{"formula": "ZrNb3Fe6Ga2", "sg": "P3m1", "case": "(10-11) surface", "xc": "r2SCAN", "surface energy per unit area [J/m^2]": 2.47}
{"formula": "(112) C4 Mn1 Sc3 surface", "sg": "Immm", "xc": "r2SCAN", "surface energy per unit area [J/m^2]": 1.71}
{"formula": "wurtzite BeO", "sg": "P63mc", "case": "(21-30) surface", "xc": "r2SCAN", "surface energy per unit area [J/m^2]": 1.63}
{"formula": "(110) Be1 Ir1 Mn1 Ru1 surface", "sg": "P4mm", "xc": "r2SCAN", "surface energy per unit area [J/m^2]": 2.53}